First-principles data

| Formula | Symmetry | Theory | Result |
|---|---|---|---|
| tetragonal Pd₄SrTe₂(211) surface | P4₂/mnm | RPBE | adsorption energy of atomic oxygen at the GGA-RPBE level 1.122 eV; ΔE_OOH* (RPBE) 3.11 eV; energy of adsorption of O minus that of OOH using the Hammer–Hansen–Nørskov revised PBE (RPBE) functional -1.99 eV |
| scheelite-type LuVO4 | I41/a | HSE06 | minimum vertical separation between the two lowest conduction bands near the CBM (HSE06, up to 5 eV) 0.14 eV |